Computed values

Ca2 Ir1 O6 Pb1 [P21/c, no. 14] by DFT-r2SCAN → net spin moment 0.0 μ_B/atom
Au6 Br3 I1 [Cmcm, no. 63] by r2SCAN+D4 → net spin moment 0.0 μ_B/atom
Nb2 O11 Sr1 V2 [R-3m, no. 166] by DFT-r2SCAN → net spin moment 0.0 μ_B/atom
Ge2 N2 S1 [Cmc21, no. 36] by DFT-HSE06 → net spin moment 0.0 μ_B/atom
Co1 Mg2 Mn1 O4 [R3m, no. 160] by r2SCAN+U → net spin moment 0.0 μ_B/atom
F2 I2 Sn1 [C2/m, no. 12] by r2SCAN+rVV10 → net spin moment 0.0 μ_B/atom
MnFe4F15 [C2/c] by r2SCAN+U → net spin moment 0.0 μ_B/atom
Cs1 K2 P1 [F-43m, no. 216] by r2SCAN+rVV10 → net spin moment 0.0 μ_B/atom
H2SO4 [P21/c] by r2SCAN+D4 → net spin moment 0.0 μ_B/atom
Co2 Ge2 K1 [I4/mmm, no. 139] by DFT-r2SCAN → net spin moment 0.0 μ_B/atom
KRuO3 [R-3] by r2SCANh → net spin moment 0.0 μ_B/atom
Cu1 Lu2 S4 Tl1 [Cmcm, no. 63] by r2SCAN+rVV10 → net spin moment 0.0 μ_B/atom
Hf2OsRhP2 [P21/m] by DFT-r2SCAN → net spin moment 0.0 μ_B/atom
Cs2Zn3N2S [C2] by DFT-r2SCAN → net spin moment 0.0 μ_B/atom
Cr1 O2 Sr1 [Amm2, no. 38] by r2SCAN+U → net spin moment 0.0 μ_B/atom
SrMnAsF [P4/nmm] by r2SCAN+rVV10 → net spin moment 0.0 μ_B/atom